First-principles data

| Crystal | Space group | Method | Formation energy [eV per atom] |
|---|---|---|---|
| Y3Ni3Ga | Cmcm, no. 63 | r²SCAN+rVV10 | -0.49 |
| ZnGa2O4 spinel | - | HSE06 | -1.89 |